DFT (r2SCAN) predicts that cleavage through a sheet of interstitial Ni in the (111) plane of Si [Fd-3m] (1.95 Ni per nm² or 1 per 4 primitive cells of the plane, neutral cell, cut between atomic planes 2.36 Å apart) has a rigid separation energy in the large-separation limit of 3.327 J/m2.